Calculated properties

tetragonal palladium difluoride (0 0 1) surface, slab thickness = 3.5 Å
functional: WC
remark: doubtful
workfunction: 5.60 eV

HfNiAl [P-62m], (10-10) surface, 11.8 Å film
functional: PBEsol
workfunction: 3.97 eV

scandium polonide (11-20) surface [P6<sub>3</sub>/mmc], slab thickness = 8.0 Å
functional: PBEsol
workfunction: 3.51 eV

diiron trioxide (0001) surface [R-3c], slab thickness = 6.6 Å
functional: PBEsol
workfunction: 4.14 eV
experiment: work function = 4.5 eV (α, single crystal, (0001) face, ion-bombarded surface)

CaCu<sub>2</sub>Al, film, in (11-20) orientation,, approx. thickness 10 Å, Sn instead of the outermost Al
functional: vdW-DF-cx
workfunction: 3.79 eV

CaY2Ru, (110) film, about 10 Å thick (on the ordered crystal's own axes), with Mg for the outermost Ca
functional: rev-vdW-DF2
workfunction: 3.45 eV

Hf<sub>2</sub>Mo<sub>3</sub>Si<sub>4</sub> (1 0 0) surface [P2<sub>1</sub>/c], slab thickness = 12.5 Å
functional: HSE06
workfunction: 4.58 eV

Co<sub>2</sub>Pt<sub>3</sub>Ni (0001) surface [P-3m1], slab thickness = 19.3 Å
functional: r2SCAN+rVV10
workfunction: 4.97 eV